Simulation summary

Calculations on the oxygen vacancy near the interface between amorphous Al₂O₃ and SnO(001) (interface 2, depth 6.1 Å into a-Al₂O₃, 3 aluminum neighbors) with HISS (remark: one site in one model; a metastable level in HSE06; not converged with the cell's size; the same calculation in HSE06 missed its lab check) yield a thermodynamic charge transition level ε(+1/0) referenced to the SnO valence band maximum of 0.19 eV.